First-principles data

dizirconium silicide (P4/nmm) was studied in r2SCAN, where its enthalpy of formation equals -0.71 eV/atom. As measured, Zr2Si (CuAl2 type, I4/mcm) has a formation enthalpy of -50 kcal/mol (298 K).

ScSiGeTaO8 (I-4m2) (+2.4% biaxial strain in the (001) plane, other dimensions held) was studied in r2SCAN, where its harmonic average of the effective mass of holes over crystal directions equals 2.763 m0, its strain-induced change in total energy equals 16.36 meV atom⁻¹ and its mean in-plane stress σ_∥ (positive = tensile) equals 10.05 GPa.

Within r2SCAN, TiCu3Al8 (C222) (at 12 GPa) is found to have a lattice constant a of 4.835 Å, a lattice constant b of 8.636 Å, a c-axis lattice parameter of 8.056 Å, a ρ of 4.485 g cm⁻³, a mean nearest-neighbour (NN) spacing of 2.469 Å and a shortest bond length from Ti to its first coordination sphere of 2.418 Å.

Co2SeS (P-3m1) was studied in r2SCAN, where its enthalpy of formation equals -0.18 eV/atom.

Within PBEsol, HgZn4S2Te3 (R3m) (+0.5% biaxial strain in the (0001) plane) is found to have a strain-induced change in total energy of 0.298 meV atom⁻¹ and a mean in-plane stress σ_∥ (positive = tensile) of 0.474 GPa.

Within rev-vdW-DF2, downeyite (selenium(IV) oxide) (-3.6% uniaxial strain along [100]) is found to have a strong-absorption edge at α = 10 × 10⁴ cm⁻¹ of 3.741 eV, a reflectance at 589 nm of 16.43 %, a real refractive index (589 nm) of 2.363, an imaginary refractive index (589 nm) of 0.000, a real refractive index (193 nm) of 1.521 and an imaginary refractive index (193 nm) of 1.422. When unstrained SeO2 (P42/mbc) is measured, the refractive index is 1.76 (at 589 nm).

Within PBEsol, hexagonal InGaO3 (P63/mmc) (on the lattice of InAlO3) is found to have a bulk modulus K of 239 GPa.

Within PBEsol, the Ta-Al-W compound Ta4AlW5 (P4/mmm) is found to have an elastic stiffness c33 of 414.4 GPa, an elastic stiffness c44 of 77.30 GPa, a Voigt-Reuss-Hill Poisson ratio ν_VRH of 0.340, a v_L (polycrystal) of 4.677 km/s, a polycrystalline transverse sound velocity of 2.301 km/s and a Debye temperature (elastic) of 303.6 K.

CaTiAs2O8 (P-3) was studied in optB86b-vdW, where its computed E_gap equals 2.41 eV.

Within PBEsol, iron silicide (Fe6Si) (R-3m) (at 5 GPa) is found to have an electronic DOS in a window of about ±0.2 eV centered on the Fermi energy of 0.872 states/eV per atom, a spin polarization around the Fermi energy of 44.20 %, a maximum local spin moment of 2.235 Bohr magnetons, a magnetocrystalline anisotropy K per atom (K > 0 for an easy axis) of 0.036 meV atom⁻¹, a K_u of 0.545 MJ/m³ and an orbital magnetic moment of the most magnetic element of 0.036 Bohr magnetons.

Ti3VS6Se2 (P3m1) was studied in HSEsol, where its computed E_gap equals 0.00 eV.

Within LDA+U, barium iron tantalate (Fm-3m) (spins 120° spiral) is found to have a computed E_gap of 1.78 eV.

Sc2BC2 (I4/mmm) (+1.5% biaxial strain in the (001) plane) was studied in LDA (remark: without LO-TO splitting), where its highest phonon wavenumber at q = 0 (without LO–TO splitting) equals 1348 cm-1.

zirconium cobalt phosphide (ZrCo6P4) (P-6m2) (-1.2% biaxial strain in the (10-10) plane) was studied in PBEsol+DMFT, where its largest paramagnetic-state d-shell local moment at long times equals 0.180 Bohr magnetons, its maximum equal-time d-shell moment equals 1.372 Bohr magnetons and its quasiparticle mass enhancement equals 1.364.

Within LDA, uranium cobalt germanide (UCoGe) (P63/mmc) is found to have a mean atomic volume of 15.3 Å3/atom.

Within BLYP, zirconium tungsten niobium carbide (ZrW2NbC4) (C2/m) is found to have an electronic DOS in a window of about ±0.2 eV centered on the Fermi energy of 0.292 states/eV per atom.